Calculated properties

At the HSE06 level, an O vacancy with added 2 H near the interface of Si4O5N2 on Si(001) (0.3 Å into the amorphous Si4O5N2 from interface 1) (remark: one site in one model) shows a spin-only total magnetic moment of the supercell, charge state 0 of 0.00 μB.
According to HSE06, Cl on Se's site in free-standing monolayer InSe (remark: such sites, shapes and spins missed their lab check) has a net spin magnetic moment (q = +1) of 0.0 μB, a d(Cl–In) to the nearest neighbour at q = +1 of 2.73 Å, a Bader charge of the Cl atom in charge state +1 of -0.67 e, a net spin magnetic moment (q = -1) of 0.0 μB, a d(Cl–In) to the nearest neighbour at q = -1 of 2.45 Å and a Bader charge of the Cl atom in charge state -1 of -0.67 e.
At the RPBE-D3(0) on r2SCAN+rVV10 geometries level, a single C atom on a freestanding h-BN monolayer with one B vacancy (at the transition state for passing through) shows a net spin magnetic moment μs of 1 μB.
According to rev-vdW-DF2 on r2SCAN+rVV10 geometries, one F atom on free-standing monolayer h-BN with a four-atom hole (one N and its three neighbours) whose 6 rim atoms are replaced by O (at the transition state for passing through) has a net spin magnetic moment μs of 1 μB.
According to HSE06, Sn on Ga's site with added H near the interface of amorphous SiO2 on amorphous InGaZnO4 (2.6 Å into the amorphous InGaZnO4 from interface 1) (remark: one site in one model) has a spin-only total magnetic moment of the supercell, charge state +2 of 0.00 μB.
According to HSE06, substitutional Mn on the Mo site in freestanding 2H-MoTe2 monolayer (remark: may be a broken-symmetry spin state; such sites, shapes and spins missed their lab check) has a net spin magnetic moment (q = +1) of 0.0 μB, a net spin magnetic moment (q = 0) of 1 μB, a net spin magnetic moment (q = -1) of 2 μB and a net spin magnetic moment (q = -2) of 3 μB.
At the HSE06 level, the oxygen vacancy after F addition in the near-interface region of Al2O3 (amorphous) on In2O3(001) (bixbyite) (0.0 Å into the bixbyite In2O3 from interface 1) (remark: one site in one model) shows a spin-only total magnetic moment of the supercell, charge state +1 of 0.00 μB, a shortest bond distance from the F atom, to a neighbouring Al, charge state +1 of 1.78 Å and an intrinsic atomic orbital charge, F atom, q = +1 of -0.51 e.
At the HSE06 level, a vacancy of Mo in free-standing monolayer MoS2 (2H) under 2% biaxial tension (remark: such sites, shapes and spins missed their lab check) shows a net spin magnetic moment (q = 0) of 2 μB and a net spin magnetic moment (q = -1) of 1 μB.
At the r2SCAN+rVV10 level, one Ar atom on free-standing pristine hexagonal bilayer SiO2 (in its well within the opening) shows a net spin magnetic moment μs of 0.00 μB.
At the HSE06 level, a Si dangling bond (backed by three O) with added H near the interface of SiO2 on Si(110) (4.3 Å into the amorphous SiO2 from interface 2) (remark: one site in one model) shows a spin-only total magnetic moment of the supercell, charge state 0 of 0.00 μB.
According to HSE06, vacant O site near the boundary between non-crystalline Al2O3 and non-crystalline InGaZnO4 (4.3 Å into the amorphous Al2O3 from interface 1, at a site bonded to 4 Al) (remark: one site in one model) has a spin-only total magnetic moment of the supercell, charge state 0 of 0.00 μB and a shortest Al-Al distance across the vacancy in charge state 0 of 2.77 Å.
At the HSE06 level, a Si₃-back-bonded C dangling bond near the polar-face interfaces of nitrided SiO2 with 4H-SiC (1.0 Å into the 4H-SiC from interface 2, the C face, (000-1), of 4H-SiC against nitrided SiO2) (remark: one site in one model) shows a spin-only total magnetic moment of the supercell, charge state -1 of 0.00 μB, a shortest bond distance from the C atom, to a neighbouring Si, charge state -1 of 1.794 Å and an intrinsic atomic orbital charge, C atom, q = -1 of -1.19 e.
According to HSE06, a vacant O site near the interface of (001)-oriented monoclinic HfO2 on amorphous SiO2 (0.6 Å into the amorphous SiO2 from interface 2, at a site bonded to 1 Hf + 1 Si) (remark: one site in one model) has a spin-only total magnetic moment of the supercell, charge state -1 of 1 μB, a shortest Si-Hf distance across the vacancy in charge state -1 of 2.86 Å and a maximum Hirshfeld spin moment on a single atom (Hf), charge state -1 of 0.37 μB.
According to HSE06, an O vacancy near the interface of orthorhombic Hf0.5Zr0.5O2(100) on amorphous SiO2 (0.6 Å into the amorphous SiO2 from interface 1, at a site bonded to 1 Hf + 1 Si) (remark: one site in one model) has a spin-only total magnetic moment of the supercell, charge state 0 of 0.00 μB and a shortest Si-Hf distance across the vacancy in charge state 0 of 4.76 Å.
At the RPBE-D3(0) on r2SCAN+rVV10 geometries level, a single O2 molecule on freestanding graphene with a pore formed by removing one six-carbon ring and substituting O for the 6 edge atoms (at the transition state for passing through) shows a net spin magnetic moment μs of 2 μB.
At the HSE06 level, a Ge dangling bond backed by two Si and one Ge near the interface of SiO2 on relaxed Si0.75Ge0.25(001) (0.9 Å into the Si0.75Ge0.25 from interface 1) (remark: one site in one model) shows a spin-only total magnetic moment of the supercell, charge state +1 of 0.00 μB, a shortest bond distance from the Ge atom, to a neighbouring Si, charge state +1 of 2.394 Å and an intrinsic atomic orbital charge, Ge atom, q = +1 of 0.19 e.